COOH(ads) → CO(ads) + OH(ads) on CoSi2(111) with Si termination by rev-vdW-DF2 (remark: not checked against measurements) -> reaction energy (each species adsorbed separately) -0.76 eV
reaction Mo(N(CH3)2)3* → Mo(N(CH3)2)2* + N(CH3)2* on Mo(321) by r2SCAN+rVV10//rev-vdW-DF2 (remark: this method puts whole depositions too far uphill) -> reaction energy (each species adsorbed separately) -1.22 eV
CHNHC(ads) → CHNC(ads) + H(ads) on the Ru(10-11) surface by rev-vdW-DF2 (remark: not checked against measurements) -> reaction energy (each species adsorbed separately) -0.07 eV
the reaction CH3C(CH2)2NH2* → CH3C(CH)(CH2)NH2* + H* on Mo/N-terminated β-Mo2N(001) by RPBE//rev-vdW-DF2 (remark: not checked against measurements) -> reaction energy (each species adsorbed separately) 0.12 eV
clean copper (111) surface, reaction SiMe3(NMe2) → C5H14NSi* + H* (by C-H scission; SiMe3(NMe2) = (dimethylamino)trimethylsilane), 0.88 nm² supercell by RPBE//r2SCAN+rVV10 (remark: not checked against measurements) -> reaction energy (from the separated reactants to the adsorbed products) 1.22 eV
dimer-reconstructed Si(100)-(2×1) surface with each dimer atom capped by one H, etch step (*Si)SiF3 + F2(g) → *SiF + SiF4(g) (F2 breaking the last Si-Si back bond; once the site has reacted with 2 HF), 1.18 nm² surface cell by r2SCAN+rVV10 (remark: not checked against measurements) -> reaction energy (from the separated reactants to the separated products) -8.04 eV
clean TiN(100) surface, reaction W(CO)6 → W(CO)5* + CO*, 1.16 nm² supercell by rev-vdW-DF2//r2SCAN+rVV10 (remark: not checked against measurements) -> reaction energy (from the separated reactants to the adsorbed products) -1.14 eV
*Al(C2H5)2 + *RuCl4 → *Al(C2H5)2Cl + *RuCl3 on Al-terminated RuAl(100) by r2SCAN+rVV10//rev-vdW-DF2 (remark: this method puts whole depositions too far uphill; a bond is so stretched that an adsorbate may be little more than its pieces) -> reaction energy (each species adsorbed separately) -0.66 eV
cleavage of AlH(CH3)2Br* into AlH(CH3)Br* and CH3* on γ-TiAl(110) terminated by Al by optB88-vdW//rev-vdW-DF2 (remark: this method puts whole depositions too far uphill; a bond is so stretched that an adsorbate may be little more than its pieces) -> reaction energy (each species adsorbed separately) -0.08 eV
CH3CH2CH2C* decomposition to CH3CH2CHC* + H* on the Si termination of C49-TiSi2(021) in the a < c < b cell setting by RPBE//rev-vdW-DF2 (remark: not checked against measurements) -> reaction energy (each species adsorbed separately) 0.41 eV
amorphous MgSiO3 network, reaction Mg-O + H2O → Mg-OH + H-O of one molecule with one Mg-O bond, at one 3.04 Å bond picked as typical, with the attacked Mg bonded to 5 O, and the leaving O to 2 Si at angles of 77° and 149° to the bond by r2SCAN on r2SCAN+rVV10 geometries (remark: the same calculation in r2SCAN+rVV10 missed its lab check on reaction energies; a learned potential made the glass; other bonds change too; the search is unsure in glasses with a metal; the attacked bond doesn't fully break; counted from a lower form of the glass) -> reaction energy (from the free gas and the empty glass, negative if favourable) 0.95 eV
the reaction Ni(CO)4* → Ni(CO)3* + CO* on Ni/Si-terminated NiSi(111) precovered with 5.2 Si per nm², 1.16 nm² cell by r2SCAN+rVV10//rev-vdW-DF2 (remark: this method puts whole depositions too far uphill; the surface itself rearranges; an adsorbed state may be short-lived) -> reaction energy (each species adsorbed separately) -0.97 eV
F-doped silicon oxide (SiOF) with 7 at.% F (amorphous Si36F8O68 model), reaction Si-O + HCl → Si-Cl + H-O of one molecule with one Si-O bond, local geometry of one site selected for a low transition state: Si–O 1.63 Å, Si–O–Si 132°, 4 O nearest neighbours at the attacked Si, 2 Si at the leaving O by r2SCAN on r2SCAN+rVV10 geometries (remark: the same calculation in r2SCAN+rVV10 missed its lab check on reaction energies; the glass is a bond-switching model) -> reaction energy (from the free gas and the empty glass, negative if favourable) 0.99 eV
amorphous SiOCN with 11% H (modelled as Si40O40N18C10H14), reaction Si-O + HF → Si-F + H-O of one molecule with one Si-O bond, lowest found in a search over such bonds by r2SCAN+rVV10 (remark: this method missed its lab check on reaction energies; the glass is a bond-switching model) -> reaction energy (from the free gas and the empty glass, negative if favourable) -1.44 eV
*ScI3 + *AlH2 → *AlH2I + *ScI2 on the mixed Al/Sc-terminated Al3Sc(111) surface by r2SCAN+rVV10//rev-vdW-DF2 (remark: this method puts whole depositions too far uphill) -> reaction energy (each species adsorbed separately) 1.07 eV
amorphous TiO2 with 4.1 OH per nm², reaction [C4H9S]* + Ti(NMe2)4 → NMe2* + [C4H9S]Ti(NMe2)3 (Ti(NMe2)4 = tetrakis(dimethylamido)titanium) at a full inhibitor layer of butanethiol (bound by BuSH + OH* → C4H9S* + H2O; 2.7 per nm²), 1.46 nm² cell by rev-vdW-DF2//r2SCAN+rVV10 (remark: not checked against measurements; one patch of a glass that a learned potential made) -> reaction energy (from the separated reactants to the separated products) 0.22 eV
the reaction Si(CH3)(OC(CF3)(CHC(CF3)(O)))* → hfac* + SiCH3* on Ir(111), hfac: hexafluoroacetylacetonate by optB88-vdW//rev-vdW-DF2 (remark: not checked against measurements) -> reaction energy (each species adsorbed separately) 0.38 eV
Si0.5Ge0.5(100)-(2×1), with one Cl on each dimer atom, etch step (*Si)SiCl3 + HCl(g) → *SiH + SiCl4(g) (HCl breaking the last Si-Si back bond; once the site has reacted with 2 Cl2), 1.22 nm² surface cell by r2SCAN+rVV10 (remark: not checked against measurements; includes the strain of a crowded layer; one random arrangement of the alloy; other bonds change too) -> reaction energy (from the separated reactants to the separated products) -2.80 eV, reaction energy (from the separated reactants to the adsorbed products, before desorption) -3.10 eV, desorption energy of the gaseous product 0.30 eV
a-Si3N4 with 4.3 NH2/nm² and 4.3 NH/nm², reaction N-H* + GeH4 → N-GeH3* + H2, 1.16 nm² supercell by r2SCAN+rVV10 (remark: not checked against measurements; its edge-sharing tetrahedra may be unusually reactive; one patch of a glass that a learned potential made; the slab has a lower form) -> reaction energy (from the separated reactants to the adsorbed products) -0.09 eV, reaction energy (from the separated reactants to the separated products) 0.02 eV, desorption energy of the gaseous product 0.10 eV
Au(111) with 0.9 F/nm² on the terrace, etch step *Au + *F → AuF(g) (the Au is an adatom, and takes F from the terrace), 1.16 nm² surface cell by rev-vdW-DF2//r2SCAN+rVV10 (remark: not checked against measurements) -> reaction energy (to the separated products) 2.19 eV, reaction energy (to the adsorbed products, before desorption) -0.12 eV, desorption energy of the gaseous product 2.31 eV, reaction energy (to the adsorbed product in its lowest form found) -0.38 eV, desorption energy of the gaseous product (from its lowest adsorbed form found) 2.57 eV
protonation of adsorbed acac by N2H4* to form Hacac* and NH2NH* on Rh(111), Hacac: acetylacetone (enol), acac: acetylacetonate by rev-vdW-DF2 (remark: not checked against measurements) -> reaction energy (each species adsorbed separately) -0.29 eV
reaction Si(CH3)3(N(CH3)2)* → Si(CH3)2(N(CH3)2)* + CH3* on W(110) by RPBE//rev-vdW-DF2 (remark: not checked against measurements) -> reaction energy (each species adsorbed separately) -1.27 eV
a-SiO2 (1.4 free OH nm⁻²), etch step (*O)SiF3 + HF(g) + H2O(g) → *OH + H2O(g) + SiF4(g) (HF breaking the last Si-O back bond, with H2O as the proton's relay; once the site has reacted with 2 HF), initial d(Si-F) = 1.56, 1.57, 1.58 Å and d(Si-O) = 1.59 Å at the reacting Si, 1.59 Å bond broken, cell area 1.45 nm² by rev-vdW-DF2//r2SCAN+rVV10 (remark: not checked against measurements; one patch of a glass that a learned potential made; one site of one small amorphous model; the surface is metastable, as it has a lower form) -> reaction energy (from the separated reactants to the separated products) -0.06 eV, reaction energy (from the separated reactants to the separated products, at the best site found) -0.15 eV, reaction energy (from the separated reactants to the adsorbed products, before desorption) -1.03 eV, desorption energy of both gaseous products 0.96 eV
reaction CH2CHCH2(a) → CH2CHCH(a) + H(a) on RhSi(011) in the MnP structure with Si termination (axes b < a < c) by r2SCAN+rVV10//rev-vdW-DF2 (remark: not checked against measurements) -> reaction energy (each species adsorbed separately) 0.05 eV
amorphous Al2O3 surface bearing 7.2 OH groups per nm², reaction WF6 → WF5* + F* at a full inhibitor layer of bis(dimethylamino)dimethylsilane (bound by SiMe2(NMe2)2 + H* → SiC4H12N* + C2H7N; 1.8 per nm²), less one molecule per cell,, 1.11 nm² supercell by rev-vdW-DF2//r2SCAN+rVV10 (remark: not checked against measurements; one patch of a glass that a learned potential made; other bonds change too; the slab has a lower form) -> reaction energy (from the separated reactants to the adsorbed products) -1.70 eV
a-SiCN:H (21 at.% H, Si46N32C26H28), reaction Si-C + HF → Si-F + H-C of one molecule with one Si-C bond, single typical site, bond length 1.88 Å, first shell of target Si: 4 C, of leaving C: 1 H and 3 Si, angles to the bond at C: 92°, 113°, 137° by r2SCAN+rVV10 (remark: this method missed its lab check on reaction energies; the glass is a bond-switching model; this glass's gap and easiest reactions may be those of defects) -> reaction energy (from the free gas and the empty glass, negative if favourable) 0.22 eV
amorphous MoO3 with 4.1 OH per nm² (a model of molybdenum's native oxide), reaction [C6H6N]* + MoCl5 → Cl* + [C6H6N]MoCl4 at a full inhibitor layer of aniline (bound by aniline + OH* → C6H6N* + H2O; 2.7 per nm²), 1.46 nm² cell by rev-vdW-DF2//r2SCAN+rVV10 (remark: not checked against measurements; a structure isn't fully relaxed; one patch of a glass that a learned potential made) -> reaction energy (from the separated reactants to the separated products) 0.22 eV
SiHF2(ads) → SiHF(ads) + F(ads) on hexagonal MoSi2(10-11) (Si termination) by rev-vdW-DF2 (remark: not checked against measurements; the surface itself rearranges; a pose with a barely broken bond is lower) -> reaction energy (each species adsorbed separately) -0.12 eV
hydroxylated m-ZrO2(-111) slab carrying 4.5 bridging OH per nm², reaction O-H* + Hf(MeCp)2Me2 → O-Hf(MeCp)Me2* + MeCpH (Hf(MeCp)2Me2 = dimethylbis(methylcyclopentadienyl)hafnium), 1.33 nm² supercell by ωB97M-V//r2SCAN+rVV10 (remark: not checked against measurements) -> reaction energy (from the separated reactants to the adsorbed products) -1.40 eV, reaction energy (from the separated reactants to the separated products) -0.56 eV, reaction energy (from the separated reactants to the separated products, with the surface annealed) -1.08 eV, desorption energy of the gaseous product 0.84 eV
organosilicate glass (SiCOH) with one methyl group to each Si (modelled as Si22C22O33H66), reaction Si-CH3 + NH3 → Si-NH2 + CH4 of one molecule with one Si-CH3 bond, mean over 3 typical bonds by PBE0-D3(BJ) on r2SCAN+rVV10 geometries (remark: the same calculation in r2SCAN+rVV10 missed its lab check on reaction energies; the glass is a bond-switching model) -> reaction energy (from the free gas and the empty glass, with the by-product removed to the gas, negative if favourable) -0.64 eV
the reaction Ta(NH2)Br3* → Ta(NH)Br3* + H* on N-terminated ε-TaN(10-11) by r2SCAN+rVV10//rev-vdW-DF2 (remark: this method puts whole depositions too far uphill) -> reaction energy (each species adsorbed separately) -0.98 eV
dissociation of adsorbed C2H2 into 2 adsorbed CH on the Si-terminated tetragonal WSi2(112) surface by r2SCAN+rVV10//rev-vdW-DF2 (remark: not checked against measurements; the surface itself rearranges) -> reaction energy (each species adsorbed separately) -0.74 eV